Q: What does rev-vdW-DF2 give for Sn2SeTe (space group Amm2) (+3% biaxial strain in the (001) plane)?
A: The unit-cell parameter a is 4.579 Å, the lattice parameter b is 4.525 Å, the lattice parameter c is 12.02 Å, the ρ_calc is 5.919 g/cm^3, the average distance from each atom to its closest neighbor is 2.819 Å and the shortest Te nearest-neighbour distance is 2.928 Å.